Simulation summary

crystal & symmetry & system & theory & remark & result \\
\hline
TiAu2 & I4/mmm & - & BEEF-vdW & - & density of states N(E) averaged over approximately EF ± 0.4 eV 0.666 states/eV per atom; spin polarisation in the vicinity of the Fermi level 29.71 %; maximum site-projected spin moment 0.342 μ_B \\
Zr3Ir2RhIn3 & P-62m & - & DFT-PBEsol & doubtful: the average over energy may be far from the value at the Fermi level itself, and can even change the other way & density of states N(E) averaged over approximately EF ± 0.4 eV 0.537 states/eV per atom \\
Zr2RuPd & P4/mmm & - & v2-sregTM & - & density of states N(E) averaged over approximately EF ± 0.4 eV 0.853 states/eV per atom \\
Zr2GaSb3 & P-4m2 & - & DFT-HSE06 & - & density of states N(E) averaged over approximately EF ± 0.4 eV 0.280 states/eV per atom \\
CaAuAs & P31m & - & DFT-PBEsol & - & density of states N(E) averaged over approximately EF ± 0.4 eV 0.140 states/eV per atom \\
Ba2Mg3AlGe4 & P-4m2 & point defect v_Ba (q = 0), calculated in a cell of 30 atoms & DFT-PBEsol & - & density of states N(E) averaged over approximately EF ± 0.4 eV 0.233 states/eV per atom \\
Hf3ZrRu4 & Pmmm & point defect Zr_Ru (q = 0) (next to 4 Hf and 4 Zr), calculated in a cell of 32 atoms & DFT-HSE06 & - & density of states N(E) averaged over approximately EF ± 0.4 eV 0.348 states/eV per atom \\
ZrCu4Al & F-43m & - & DFT (LDA) & - & density of states N(E) averaged over approximately EF ± 0.4 eV 0.571 states/eV per atom \\
SnGe2 & I4_1/amd & point defect As_Sn, substitution level 1/10 & N12 & - & density of states N(E) averaged over approximately EF ± 0.4 eV 0.149 states/eV per atom \\
Zr6In4AlGa & I4/mmm & - & AM05 & - & density of states N(E) averaged over approximately EF ± 0.4 eV 0.706 states/eV per atom \\
Sn6Ge3Si & Cm & - & DFT-r2SCAN & - & density of states N(E) averaged over approximately EF ± 0.4 eV 0.102 states/eV per atom \\
NiPdSi2 & P4mm & - & AM05 & - & density of states N(E) averaged over approximately EF ± 0.4 eV 0.294 states/eV per atom; formation energy referenced to the Pmmn phases of NiSi and PdSi 41.67 meV per atom \\